First-principles data

Calculations on ordered Mg₀.₅Zn₀.₅O in P3m1 with r2SCAN (remark: without LO-TO splitting) yield a top optical phonon of 542 cm-1.

With HSEsol, we obtain for YSc6InN8 in C2/m a calculated band gap of 1.4 eV.